DFT results

## amorphous SiO₂ with 4.1×10¹⁴ OH/cm², isopropanol adsorbed, 1.45 nm² of surface per supercell
r2SCAN+rVV10 results
remark: not checked against measurements; one patch of a glass that a learned potential made; the slab has a lower form
molecular E_ads, negative for exothermic adsorption: -1.09 eV

## native copper oxide modeled as Cu₂O(100) with 5.6 bridging OH nm⁻², (cyclopentadienyl)tris(dimethylamido)hafnium adsorbed, 1.43 nm² of surface per supercell
r2SCAN+rVV10 results
remark: not checked against measurements
molecular E_ads, negative for exothermic adsorption: -1.23 eV

## amorphous HfO₂ with 6.7×10¹⁴ OH/cm², H2O adsorbed on a full inhibitor layer of acetylacetone (enol) (bound by Hacac + OH* → C5H7O2* + H2O; 3.3 per nm²), 1.19 nm² of surface per supercell
rev-vdW-DF2//r2SCAN+rVV10 results
remark: r2SCAN+rVV10 missed its lab check on layers' densities and losses; one patch of a glass that a learned potential made
molecular E_ads, negative for exothermic adsorption: -0.80 eV

## bare W(110) slab, tetrakis(tert-butoxo)hafnium adsorbed on a full inhibitor layer of (dimethylamino)trimethylsilane (bound by SiMe3(NMe2) → SiC5H14N* + ½ H2; 2.0 per nm²), less one molecule per cell,, 1.48 nm² of surface per supercell
r2SCAN+rVV10 results
remark: not checked against measurements
molecular E_ads, negative for exothermic adsorption: -1.33 eV

## a-MoO₃ surface (4.1 OH nm⁻²) representing the native oxide of molybdenum, (dimethylamino)trimethylsilane adsorbed, 1.46 nm² of surface per supercell
HSE06-D3(BJ)//r2SCAN+rVV10 results
remark: not checked against measurements; a lower, reacted state exists; an electron probably moves on adsorption; one patch of a glass that a learned potential made; the adsorbed molecule is an ion
molecular E_ads, negative for exothermic adsorption: -0.69 eV

## bare Ru(0001), tetrakis(dimethylamido)hafnium adsorbed on a full inhibitor layer of 1,2,4-triazole (bound by triazole → C2H3N3*; 3.8 per nm²), less one molecule per cell,, 1.57 nm² cell
r2SCAN+rVV10 results
remark: not checked against measurements; it binds more strongly between the inhibitors
molecular E_ads, negative for exothermic adsorption: -1.06 eV

## bare Cu(111) slab, RuO4 adsorbed on a full inhibitor layer of acetic acid (bound by AcOH → C2H3O2* + ½ H2; 6.7 per nm²), 1.48 nm² of surface per supercell
optB88-vdW//r2SCAN+rVV10 results
remark: not checked against measurements; the adsorbed precursor is ionized, so this holds only at about one per cell
molecular E_ads, negative for exothermic adsorption: -0.84 eV

## bare TiN(100), bis(ethylcyclopentadienyl)ruthenium adsorbed on a full inhibitor layer of N,N-dimethylaniline (bound by PhNMe2 → C8H10N* + ½ H2; 2.2 per nm²), 1.78 nm² cell
optB88-vdW//r2SCAN+rVV10 results
remark: not checked against measurements; its electronic state is in doubt
molecular E_ads, negative for exothermic adsorption: -1.00 eV

## amorphous Si₃N₄, surface groups: 4.3 NH₂/nm² + 4.3 NH/nm², bis(ethylcyclopentadienyl)ruthenium adsorbed on a full inhibitor layer of butanal (bound by butanal → C4H8O*; 0.9 per nm²), 1.16 nm² of surface per supercell
optB88-vdW//r2SCAN+rVV10 results
remark: not checked against measurements; one patch of a glass that a learned potential made; the slab has a lower form
molecular E_ads, negative for exothermic adsorption: -1.29 eV

## amorphous TiO₂ with 4.1×10¹⁴ OH/cm², bis(ethylcyclopentadienyl)ruthenium adsorbed on a full inhibitor layer of (dimethylamino)trimethylsilane (bound by SiMe3(NMe2) + H* → SiC3H9* + C2H7N; 3.4 per nm²), 1.46 nm² of surface per supercell
rev-vdW-DF2//r2SCAN+rVV10 results
remark: not checked against measurements; one patch of a glass that a learned potential made
molecular E_ads, negative for exothermic adsorption: -0.66 eV

## bare Mo(110) slab, MoCl5 adsorbed on a full inhibitor layer of 1-hexyne (bound by BuCCH → C6H9* + ½ H2; 5.9 per nm²), 1.54 nm² of surface per supercell
rev-vdW-DF2//r2SCAN+rVV10 results
remark: not checked against measurements; the adsorbed precursor is ionized, so this holds only at about one per cell
molecular E_ads, negative for exothermic adsorption: -0.92 eV

## amorphous Al₂O₃ with 7.2×10¹⁴ OH/cm², dichlorobis(cyclopentadienyl)hafnium adsorbed, 1.11 nm² of surface per supercell
r2SCAN+rVV10 results
remark: not checked against measurements; one patch of a glass that a learned potential made; the slab has a lower form
molecular E_ads, negative for exothermic adsorption: -1.39 eV